According to rev-vdW-DF2, CH3CH2OH* → CH3CHOH* + H* on Cp-precovered Ru(0001) (1.9 Cp/nm²) (supercell area of 1.59 nm²) (remark: this method missed its lab check on clean surfaces' barriers; the clean surface's cell may differ in width) has a change in transition-state energy from the clean surface, with both energies relative to the gas of 0.23 eV.

At the r2SCAN+rVV10//rev-vdW-DF2 level, CoH(PF3)4* dissociation to Co(PF3)4* and H* on the Co/Si-terminated CoSi(100) surface at a preadsorbed N(CH3)2 coverage of 2.6 nm⁻² (supercell area of 1.56 nm²) (remark: the same calculation in rev-vdW-DF2 missed its lab check on clean surfaces' barriers; the slab's lower magnetic state isn't used; the clean surface's value is doubtful) shows a change in transition-state energy from the clean surface, with both energies relative to the gas of 0.31 eV.

At the rev-vdW-DF2 level, HCHO* → HCO* + H* on Ir(111) precovered with 7.8 Cl/nm² (supercell area of 1.03 nm²) (remark: this method missed its lab check on clean surfaces' barriers; the layer rearranges into a higher form than its reference, and a lower one may exist; the search may have missed a lower arrangement of the layer; the clean surface's value is doubtful) shows a change in transition-state energy from the clean surface, with both energies relative to the gas of 0.88 eV.

According to optB88-vdW//rev-vdW-DF2, the reaction Mo(CH2CHCH2)Cp(CO)2* → Mo(CH2CHCH2)(CO)2* + (Cp)* on Mo(321) precovered with 10.8 H per nm² (1.67 nm² cell) (remark: the same calculation in rev-vdW-DF2 missed its lab check on clean surfaces' barriers; the barrier may be too high, as the path starts above the reactants' lowest state; the clean surface was searched harder than the layer) has a change in transition-state energy from the clean surface, with both energies relative to the gas of 2.62 eV.

According to rev-vdW-DF2, the reaction Rh(EtCp)(cod)* → Rh(cyclo[CH2CH2CHCHCH2CHCHCH])(EtCp)* + H* on Rh(211) precovered with 7.9 NH per nm² (1.78 nm² cell, cod: 1,5-cyclooctadiene) (remark: this method missed its lab check on clean surfaces' barriers; it binds differently on the clean surface) has a change in transition-state energy from the clean surface, with both energies relative to the gas of 2.81 eV.

At the RPBE//rev-vdW-DF2 level, SiH3CH3(ads) → SiH2CH3(ads) + H(ads) on NbSi2(10-12) (Si termination, F precoverage 16.3 nm⁻²) (supercell area of 1.53 nm²) (remark: the layer has a lower arrangement that the search missed; the surface itself rearranges; the layer rearranges into a higher form than its reference, and a lower one may exist; may include a further rebuilding of the surface; it binds differently on the clean surface) shows a change in transition-state energy from the clean surface, with both energies relative to the gas of 2.43 eV.

At the optB88-vdW//rev-vdW-DF2 level, the reaction SiHCl3* → SiCl3* + H* on Ni/Si-terminated NiSi(111) precovered with 6.9 Cl per nm² (1.16 nm² cell) (remark: the same calculation in rev-vdW-DF2 missed its lab check on clean surfaces' barriers; the barrier may be too high, as the path starts above the reactants' lowest state; the layer rearranges into a higher form than its reference, and a lower one may exist; it binds differently on the clean surface) shows a change in transition-state energy from the clean surface, with both energies relative to the gas of 0.83 eV.